Simulation summary

r²SCAN+SOC predicts that a substitutional Ta impurity at the Nb site (site 3 of 6) in HfNb$_{6}$MoN$_{8}$ in Pmm2, orthorhombic (1-in-12 replacement) has a DOS near E$_{F}$ (about ±0.4 eV) of 0.236 states/eV per atom.